Formula; Symmetry; Functional; Remark; Result
MnWI5; Cmme; r2SCAN+U+rVV10; -; "maximum magnetic moment on an individual atom 4.49 Bohr magnetons; magnetic polarization J 0.00 T; energy of the lowest non-ferromagnetic order relative to the ferromagnetic state -111 meV per magnetic atom"
NdFeNi₃B; P6/mmm; r2SCAN; 4f moments left out; "maximum magnetic moment on an individual atom 3.04 Bohr magnetons; magnetic polarization J 0.00 T; absolute value of the spin polarization at EF 0.0 %; energy of the lowest non-ferromagnetic order relative to the ferromagnetic state -72 meV per magnetic atom"